Within r2SCAN, orthorhombic BaZr2N3 (#71) is found to have a per-atom electron population of the occupied Ba(5p) states of 5.9, an occupied Ba 5p band center relative to the Fermi level of -13.73 eV, a per-atom electron population of the occupied Zr(4d) states of 2.3, an occupied Zr 4d band center relative to the Fermi level of -4.12 eV, a per-atom electron population of the occupied N(2p) states of 4.2 and an occupied N 2p band center relative to the Fermi level of -4.10 eV.
Within r²SCAN+rVV10, vacancy-ordered double perovskite Cs2TeI6 is found to have a per-atom electron population of the occupied Cs(5p) states of 6.0, a barycentre of the filled part of the Cs 5p band referenced to the valence band edge Ev of -7.39 eV, a per-atom electron population of the occupied Te(5s) states of 2.0, a barycentre of the filled part of the Te 5s band referenced to the valence band edge Ev of -11.28 eV, a per-atom electron population of the occupied Te(5p) states of 3.2 and a per-atom electron population of the occupied I(5p) states of 5.4.
orthorhombic In2SiF6 (#69) was studied in r²SCAN+rVV10, where its per-atom electron population of the occupied In(5s) states equals 1.7, its barycentre of the filled part of the In 5s band referenced to the valence band edge Ev equals -1.82 eV, its per-atom electron population of the occupied In(5p) states equals 0.6, its barycentre of the filled part of the In 5p band referenced to the valence band edge Ev equals -4.08 eV, its per-atom electron population of the occupied Si(3p) states equals 0.7 and its barycentre of the filled part of the Si 3p band referenced to the valence band edge Ev equals -7.59 eV.
Within r2SCAN, CaNi4Ga8 (I4/mmm) is found to have a per-atom electron population of the occupied Ni(3d) states of 8.9, an occupied Ni 3d band center relative to the Fermi level of -2.17 eV, a per-atom electron population of the occupied Ga(4s) states of 1.1, an occupied Ga 4s band center relative to the Fermi level of -7.04 eV, a per-atom electron population of the occupied Ga(4p) states of 2.3 and an occupied Ga 4p band center relative to the Fermi level of -4.27 eV.
Within r²SCAN+U+rVV10, tetragonal K3Cu2Br2Cl5 (#139) is found to have a per-atom electron population of the occupied K(3p) states of 6.0, an occupied K 3p band center relative to the Fermi level of -12.29 eV, a per-atom electron population of the occupied Cu(3d) states of 9.5, an occupied Cu 3d band center relative to the Fermi level of -3.40 eV, a per-atom electron population of the occupied Br(4p) states of 5.6 and an occupied Br 4p band center relative to the Fermi level of -1.71 eV.
Within r²SCAN+U, triclinic Rb4CuCo2O7 (#2) is found to have a per-atom electron population of the occupied Rb(4p) states of 6.0, a barycentre of the filled part of the Rb 4p band referenced to the valence band edge Ev of -9.75 eV, a per-atom electron population of the occupied Cu(3d) states of 9.3, a barycentre of the filled part of the Cu 3d band referenced to the valence band edge Ev of -3.34 eV, a per-atom electron population of the occupied Co(3d) states of 6.7 and a barycentre of the filled part of the Co 3d band referenced to the valence band edge Ev of -5.02 eV.
La2Cu7Al3 (P2/m) was studied in r2SCAN, where its per-atom electron population of the occupied Al(3p) states equals 2.6 and its occupied Al 3p band center relative to the Fermi level equals -3.07 eV.
orthorhombic Ti5Nb5P6 (#38) was studied in r2SCAN, where its per-atom electron population of the occupied Ti(3d) states equals 3.1, its occupied Ti 3d band center relative to the Fermi level equals -2.21 eV, its per-atom electron population of the occupied Nb(4d) states equals 4.4, its occupied Nb 4d band center relative to the Fermi level equals -2.63 eV, its per-atom electron population of the occupied P(3p) states equals 3.6 and its occupied P 3p band center relative to the Fermi level equals -4.82 eV.
NaGaThCl6 (P42nm) was studied in r²SCAN+rVV10, where its per-atom electron population of the occupied Ga(4s) states equals 1.9, its barycentre of the filled part of the Ga 4s band referenced to the valence band edge Ev equals -2.25 eV, its per-atom electron population of the occupied Ga(4p) states equals 0.8, its per-atom electron population of the occupied Th(6d) states equals 2.0, its per-atom electron population of the occupied Th(5f) states equals 0.6 and its barycentre of the filled part of the Th 5f band referenced to the valence band edge Ev equals -2.22 eV.
Within r²SCAN+rVV10, orthorhombic LiTl2SnBr5 (#36) is found to have a per-atom electron population of the occupied Tl(6s) states of 2.0, a barycentre of the filled part of the Tl 6s band referenced to the valence band edge Ev of -3.61 eV, a per-atom electron population of the occupied Tl(6p) states of 0.8, a per-atom electron population of the occupied Sn(5s) states of 1.9, a barycentre of the filled part of the Sn 5s band referenced to the valence band edge Ev of -4.94 eV and a per-atom electron population of the occupied Sn(5p) states of 1.5.
hexagonal LaSeF (#194) was studied in r²SCAN+rVV10, where its per-atom electron population of the occupied La(5d) states equals 1.4, its barycentre of the filled part of the La 5d band referenced to the valence band edge Ev equals -2.80 eV, its per-atom electron population of the occupied La(4f) states equals 0.2, its barycentre of the filled part of the La 4f band referenced to the valence band edge Ev equals -1.79 eV, its per-atom electron population of the occupied Se(4p) states equals 4.6 and its barycentre of the filled part of the Se 4p band referenced to the valence band edge Ev equals -1.16 eV.
LaAg3Al (I4mm) was studied in r2SCAN, where its per-atom electron population of the occupied Al(3p) states equals 2.5 and its occupied Al 3p band center relative to the Fermi level equals -2.46 eV.